DFT results

α-cristobalite SiO2(101) with 4.9 single silanols per nm², reaction O-SiMe2(NMe2)* + MeOH → O-SiMe2(OMe)* + HNMe2 (co-reactant's ligand exchange; following O-H* + SiMe2(NMe2)2 → O-SiMe2(NMe2)* + HNMe2; the grafted Si is bonded to one O of the surface), 1.63 nm² cell; ωB97M-V//r2SCAN+rVV10 with a CCSD(T) cluster correction (remark: not checked against measurements); adsorption energy prior to reaction, negative for binding -0.76 eV; net reaction energy including product desorption, from separated reactants to separated products -0.34 eV
chlorine-terminated Si(110) surface, reaction Si2H6(g) + Cl* → SiH3* + SiH3Cl(g) (exchange with a surface group; the two bonds swap partners) at a surface Si atom, 1.25 nm² surface cell; HSE06-D3(BJ)//r2SCAN+rVV10 (remark: not checked against measurements; includes the strain of a crowded layer); adsorption energy prior to reaction, negative for binding -0.30 eV; net reaction energy including product desorption, from separated reactants to separated products -0.25 eV